Computed values

r2SCAN run on MgIrO₄ (space group No. 14), Mössbauer signal from 193Ir nuclei finished: electric quadrupole splitting at the iridium nucleus = -4.97 mm/s, EFG V_zz (Ir) = -32.2 ×10²¹ V/m², asymmetry parameter of the electric field gradient at Ir = 0.07
r2SCAN run on AuIrS₂ (space group No. 194), Mössbauer signal from 193Ir nuclei finished: electric quadrupole splitting at the iridium nucleus = 2.18 mm/s, EFG V_zz (Ir) = 14.1 ×10²¹ V/m², asymmetry parameter of the electric field gradient at Ir = 0.00
r2SCAN run on Mg₃IrCu (space group No. 63), Mössbauer signal from 193Ir nuclei finished: electric quadrupole splitting at the iridium nucleus = -0.95 mm/s, EFG V_zz (Ir) = -6.13 ×10²¹ V/m², asymmetry parameter of the electric field gradient at Ir = 0.07
r²SCAN+rVV10 run on AuIBr (space group P-1), 197Au Mössbauer spectrum finished: electric quadrupole splitting at the gold nucleus = 1.40 mm/s, EFG V_zz (Au) = 12.0 ×10²¹ V/m², asymmetry parameter of the electric field gradient at Au = 0.78
r2SCAN run on Nb₆Mo₅Ir (space group No. 71), Mössbauer signal from 193Ir nuclei finished: electric quadrupole splitting at the iridium nucleus = 0.40 mm/s, EFG V_zz (Ir) = 2.60 ×10²¹ V/m², asymmetry parameter of the electric field gradient at Ir = 0.10
r2SCAN run on La₃IrPt₂Ga₃ (space group No. 189), Mössbauer signal from 193Ir nuclei finished: electric quadrupole splitting at the iridium nucleus = -3.21 mm/s, EFG V_zz (Ir) = -20.8 ×10²¹ V/m², asymmetry parameter of the electric field gradient at Ir = 0.00
r2SCAN run on Y2Au6Zn (space group P-3m1), 197Au Mössbauer spectrum finished: electric quadrupole splitting at the gold nucleus = -0.86 mm/s, EFG V_zz (Au) = -8.06 ×10²¹ V/m², asymmetry parameter of the electric field gradient at Au = 0.14
r2SCAN run on Mn4NiAuN2 (space group P-6m2), 197Au Mössbauer spectrum finished: electric quadrupole splitting at the gold nucleus = 0.62 mm/s, EFG V_zz (Au) = 5.29 ×10²¹ V/m², asymmetry parameter of the electric field gradient at Au = 0.79
r2SCAN run on MgAu₂Zn₄ (space group No. 166), Mössbauer signal from 197Au nuclei finished: electric quadrupole splitting at the gold nucleus = 1.00 mm/s, EFG V_zz (Au) = 9.47 ×10²¹ V/m², asymmetry parameter of the electric field gradient at Au = 0.00
r2SCAN run on Cr₂IrB₂ (space group No. 58), Mössbauer signal from 193Ir nuclei finished: electric quadrupole splitting at the iridium nucleus = 2.35 mm/s, EFG V_zz (Ir) = 14.9 ×10²¹ V/m², asymmetry parameter of the electric field gradient at Ir = 0.39
r2SCAN run on Au₂ZnGa₈ (space group No. 12), Mössbauer signal from 197Au nuclei finished: electric quadrupole splitting at the gold nucleus = 1.90 mm/s, EFG V_zz (Au) = 15.7 ×10²¹ V/m², asymmetry parameter of the electric field gradient at Au = 0.96
r2SCAN run on PtAu(SO₄)₂ (space group No. 12), Mössbauer signal from 197Au nuclei finished: electric quadrupole splitting at the gold nucleus = -2.56 mm/s, EFG V_zz (Au) = -23.9 ×10²¹ V/m², asymmetry parameter of the electric field gradient at Au = 0.19